{"formula": "amorphous In-Ga-Zn oxide (In:Ga:Zn = 2:2:1)", "case": "O atom (bonded to 2 Ga and 1 Zn; to 1 In, 2 Ga and 1 Zn without the defect; 3.99 Å from the defect) at interstitial H (charge +1; as a hydroxyl; nearest metals Ga at 2.2 Å, Ga at 2.5 Å, Ga at 2.7 Å, In at 2.8 Å and Ga at 3.3 Å)", "xc": "LAK on r2SCAN geometries", "remark": "such values missed their lab check; a learned potential made the glass", "quadrupole coupling C_Q of ¹⁷O [MHz]": -4.40}
{"formula": "amorphous InGaZnO4", "case": "O atom (bonded to 3 In and 1 Ga; 3.81 Å from the defect) at an O vacancy holding one H (charge -1; as H on metal; the missing O was bonded to 1 In and 3 Zn; nearest metals In at 1.4 Å, Zn at 2.2 Å, Zn at 2.4 Å, Zn at 3.0 Å and In at 3.2 Å)", "xc": "LAK on r2SCAN geometries", "remark": "such values missed their lab check; a learned potential made the glass; metals trap two of the electrons, and in HSE06 such forms are almost never as stable as charge +1; includes a lasting rearrangement of the glass", "quadrupole coupling C_Q of ¹⁷O [MHz]": -1.46}
{"formula": "amorphous In-Ga oxide (In:Ga = 1:1)", "case": "O atom (bonded to 1 In and 2 Ga; to 1 In and 3 Ga without the defect; 2.02 Å from the defect) at an O vacancy (charge +2; the missing O was bonded to 1 In and 2 Ga; nearest metals Ga at 1.9 Å, In at 2.5 Å, Ga at 2.7 Å, In at 3.4 Å and Ga at 3.5 Å)", "xc": "LAK on r2SCAN geometries", "remark": "such values missed their lab check; a learned potential made the glass; includes a lasting rearrangement of the glass", "quadrupole coupling C_Q of ¹⁷O [MHz]": 3.78}
{"formula": "non-crystalline In–Ga–Zn oxide with [In]:[Ga]:[Zn] = 1:3:2", "case": "O atom (bonded to 2 Ga and 1 Zn; 2.93 Å from the defect) at an O vacancy (charge 0; the missing O was bonded to 2 Ga and 1 Zn; nearest metals Ga at 1.5 Å, Ga at 1.8 Å, Zn at 2.7 Å, Ga at 3.4 Å and Zn at 3.5 Å)", "xc": "LAK on r2SCAN geometries", "remark": "such values missed their lab check; a learned potential made the glass", "quadrupole coupling C_Q of ¹⁷O [MHz]": 5.64}
{"formula": "non-crystalline In–Ga–Zn oxide with [In]:[Ga]:[Zn] = 1:1:2", "case": "O atom (bonded to 2 In and 2 Zn; 2.80 Å from the defect) at an O vacancy (charge +2; the missing O was bonded to 1 In, 1 Ga and 2 Zn; nearest metals Zn at 2.4 Å, Zn at 2.4 Å, Ga at 2.6 Å, Zn at 3.3 Å and Ga at 3.4 Å)", "xc": "DFT (r2SCAN)", "remark": "such values missed their lab check; a learned potential made the glass; includes a lasting rearrangement of the glass; the sign means little, as η is near 1", "quadrupole coupling C_Q of ¹⁷O [MHz]": -1.30, "field-gradient asymmetry η": 0.90}
{"formula": "non-crystalline In–Ga–Zn oxide with [In]:[Ga]:[Zn] = 4:1:1", "case": "O atom (bonded to 2 In and 2 Ga; 3.60 Å from the defect) at interstitial H (charge +1; as a hydroxyl; nearest metals In at 2.4 Å, In at 2.6 Å, In at 2.7 Å, Zn at 2.7 Å and In at 3.1 Å)", "xc": "HSE06 on r2SCAN geometries", "remark": "such values missed their lab check; a learned potential made the glass", "quadrupole coupling C_Q of ¹⁷O [MHz]": 4.20}
{"formula": "amorphous ternary oxide containing indium and zinc in a mole ratio of 1 to 5", "case": "O atom (bonded to 4 Zn; 3.43 Å from the defect) (the lower in coupling of 2 such) at an O vacancy (charge +2; the missing O was bonded to 4 Zn; nearest metals Zn at 1.9 Å, Zn at 2.0 Å, Zn at 2.1 Å, Zn at 2.5 Å and Zn at 2.9 Å)", "xc": "HSE06 on r2SCAN geometries", "remark": "such values missed their lab check; a learned potential made the glass", "quadrupole coupling C_Q of ¹⁷O [MHz]": -1.89}
{"formula": "amorphous In-Ga-Zn oxide (In:Ga:Zn = 2:1:1)", "case": "O atom (bonded to 3 In and 1 Ga at 1.89 to 2.61 Å), defect-free, quenched sample 2", "xc": "LAK on r2SCAN geometries", "remark": "such values missed their lab check; a learned potential made the glass; the sign means little, as η is near 1", "quadrupole coupling C_Q of ¹⁷O [MHz]": -2.57}
{"formula": "amorphous In-Ga-Zn oxide (In:Ga:Zn = 1:2:1)", "case": "O atom (bonded to 1 In and 3 Zn at 1.88 to 2.15 Å), defect-free, quenched sample 2", "xc": "r2SCAN with semicore states", "remark": "such values missed their lab check; a learned potential made the glass; the sign means little, as η is near 1", "quadrupole coupling C_Q of ¹⁷O [MHz]": -1.75}
{"formula": "non-crystalline In–Ga–Zn oxide with [In]:[Ga]:[Zn] = 4:2:3", "case": "O atom (bonded to 3 In and 1 Ga at 1.92 to 2.27 Å), defect-free, quenched sample 3", "xc": "LAK on r2SCAN geometries", "remark": "such values missed their lab check; a learned potential made the glass", "quadrupole coupling C_Q of ¹⁷O [MHz]": -1.88}
{"formula": "non-crystalline In–Ga–Zn oxide with [In]:[Ga]:[Zn] = 1:4:1", "case": "O atom (bonded to 1 In and 3 Ga; 3.87 Å from the defect) at an O vacancy (charge +2; the missing O was bonded to 3 Ga; nearest metals Ga at 2.0 Å, Ga at 2.1 Å, Ga at 2.2 Å, Ga at 2.9 Å and Ga at 3.5 Å)", "xc": "DFT (r2SCAN)", "remark": "such values missed their lab check; a learned potential made the glass; includes a lasting rearrangement of the glass; the sign means little, as η is near 1", "quadrupole coupling C_Q of ¹⁷O [MHz]": -2.08, "field-gradient asymmetry η": 0.97}
{"formula": "Ga2O3 with an amorphous structure", "case": "O atom (bonded to 3 Ga at 1.84 to 1.98 Å), defect-free, quenched sample 4", "xc": "DFT (r2SCAN)", "remark": "such values missed their lab check; a learned potential made the glass", "quadrupole coupling C_Q of ¹⁷O [MHz]": 6.59, "field-gradient asymmetry η": 0.11}
{"formula": "amorphous Ga-Zn oxide (Ga:Zn = 5:1)", "case": "O atom (bonded to 2 Ga and 1 Zn; 3.02 Å from the defect) at interstitial H (charge -1; as a hydroxyl; nearest metals Ga at 2.6 Å, Zn at 2.7 Å, Ga at 3.1 Å, Ga at 3.2 Å and Ga at 3.3 Å)", "xc": "DFT (r2SCAN)", "remark": "such values missed their lab check; a learned potential made the glass; metals trap two of the electrons, and in HSE06 such forms are almost never as stable as charge +1; includes a lasting rearrangement of the glass", "quadrupole coupling C_Q of ¹⁷O [MHz]": 4.50, "field-gradient asymmetry η": 0.82}
{"formula": "non-crystalline In–Ga–Zn oxide with [In]:[Ga]:[Zn] = 5:1:6", "case": "O atom (bonded to 2 In and 2 Zn; 3.61 Å from the defect) at interstitial H (charge +1; as a hydroxyl; nearest metals Zn at 2.2 Å, Zn at 2.5 Å, In at 2.6 Å, In at 2.7 Å and Ga at 2.9 Å)", "xc": "LAK on r2SCAN geometries", "remark": "such values missed their lab check; a learned potential made the glass", "quadrupole coupling C_Q of ¹⁷O [MHz]": 2.01}